First-principles data

Calculations on an atomically thin sheet of SSeZr with DFT (PBEsol) yield an electron affinity of 5.38 eV.
Calculations on an atomically thin sheet of Br2Ti with DFT (PBEsol) yield an electron affinity of 4.04 eV.
Calculations on an atomically thin sheet of OSn with DFT (PBEsol) yield an electron affinity of 2.95 eV.
Calculations on a sheet of GaTe (+0.75% biaxial strain in its plane) with rev-vdW-DF2 yield an electron affinity of 4.01 eV.
Calculations on an atomically thin sheet of Bi2GeSTe3 with HSE06@PBE (remark: doubtful) yield an electron affinity of 4.71 eV.
With DFT (PBE), we obtain for an atomically thin sheet of Ge4S5Se3 (in the Sn4S5Se3 lattice) (remark: doubtful) an electron affinity of 5.68 eV.
Calculations on an atomically thin sheet of Ge5S3Se5Sn3 with HSEsol (remark: doubtful) yield an electron affinity of 3.95 eV.
With AM05, we obtain for an atomically thin sheet of HfS4Sn an electron affinity of 6.18 eV.